First-principles data

- AgSn2Bi (Cmcm): GGA-PBEsol (remark: without LO-TO splitting) highest-frequency Γ mode without LO–TO splitting 125 cm⁻¹